First-principles data

| Compound | Symmetry | Functional | ΔH$_{f}$ [eV per atom] |
|---|---|---|---|
| HfV3 | Fm-3m | hybrid DFT (HSE06) | 0.25 |